Crystal & Symmetry & Method & Remark & Formation energy [eV per atom] \\
\hline
Ca1 Ga3 Zn1 & I$\bar{4}$m2, No. 119 & TM & doubtful: it includes the strain energy of another functional's geometry & -0.40 \\
PdPtSi2 & Pmn21 & r²SCAN+rVV10+SOC & - & -0.60 \\
Co1 Cu2 Pt1 & P4mm, No. 99 & LDA & doubtful: it includes the strain energy of another functional's geometry & 0.02 \\
Y2RuCo & Fm-3m & SevenNet-l3i5 (machine-learned potential) & - & -0.22 \\
Ag5 Mg1 Sc4 & P4/mmm, No. 123 & PBEsol & - & -0.29 \\
Mg2Cd4Se5Te & Cm & PET-OMAD-S (machine-learned potential) & - & -0.72 \\
Fe6CoPt2Ni & P4mm & SevenNet-l3i5 (machine-learned potential) & - & -0.16 \\
ScClI2 & C2/m & PET-OMat-S+D3(BJ) (machine-learned potential) & - & -1.85 \\